DFT results

* single Cd atom on free-standing monolayer 1H-TaS<sub>2</sub> with one S of the top layer substituted by O, at the transition state for passing through: rev-vdW-DF2 nearest-neighbor Cd–Ta distance 2.99 Å, E<sub>def</sub> of the sheet 5.06 eV